First-principles data

HSE06 ΔSCF on r2SCAN+rVV10 geometries gives a C atom (in C8H20HfN2; bonded to 3 H and C; one of 4 alike) of the adsorbed product of the step O-Hf(NEt2)3* + H → O-Hf(NEt2)2* + HNEt2 (earlier: Hf(NEt2)4 binds at O-H and loses NEt2 as HNEt2) on (101) face of alpha-cristobalite SiO₂ carrying 4.9 hydroxyls per square nanometre as single silanols (coverage 0.61 per nm²) (remark: its lab check passed, but had no case like this; the product may have lower forms) a C 1s binding energy (referenced to the vacuum level of the adsorbate-free surface, calibrated to one measured line) of 289.93 eV.

r2SCAN ΔSCF on r2SCAN+rVV10 geometries predicts that a C atom (bonded to H and 2 C) of intact adsorbed hexafluoroacetylacetone (enol) on fluorinated m-HfO₂(001) with 7.6 bridging F/nm² (coverage 0.95 per nm²) (remark: its lab check passed, but had no case like this; one of several forms of this termination; the surface is metastable, as it has a lower form; at best metastable, as a reacted form is lower) has a C 1s binding energy (referenced to the vacuum level of the adsorbate-free surface, calibrated to one measured line) of 290.04 eV.